compound & space group & functional & result & observed \\
\hline
La$_2$TiPd$_3$Sn$_4$ & P$\bar{4}$m2, #115 & HSE06 & magnitude of the largest Ti magnetic moment within atomic spheres 1.06 Bohr magnetons & - \\
CaUGe$_2$O$_7$ & C2, #5 & HSE06 & magnitude of the largest U magnetic moment within atomic spheres 1.68 Bohr magnetons & - \\
Tl$_2$CrF$_5$ & P4/mmm, #123 & HSE06 & magnitude of the largest Cr magnetic moment within atomic spheres 2.41 Bohr magnetons & - \\
KCuCl$_2$F & I4/mcm, #140 & HSE06 & magnitude of the largest Cu magnetic moment within atomic spheres 0.74 Bohr magnetons & - \\
RbCuMn$_2$Cl$_8$ & P$\bar{3}$, #147 & HSE06 & magnitude of the largest Mn magnetic moment within atomic spheres 4.20 Bohr magnetons; magnitude of the largest Cu magnetic moment within atomic spheres 0.76 Bohr magnetons; magnitude of the largest Cl magnetic moment within atomic spheres 0.10 Bohr magnetons & - \\
K$_4$TcO$_4$ & C2/m, #12 & HSE06 & magnitude of the largest Tc magnetic moment within atomic spheres 0.48 Bohr magnetons & - \\
manganese trifluoride (MnF$_3$) & Pbam, #55 & HSE06 & magnitude of the largest Mn magnetic moment within atomic spheres 3.30 Bohr magnetons & MnF3 (monoclinic, C2/c): ordered moment 4 μB (for Mn, 4.2 K) \\
CoHfF$_6$ & R$\bar{3}$, #148 & HSE06 & magnitude of the largest Co magnetic moment within atomic spheres 2.67 Bohr magnetons & - \\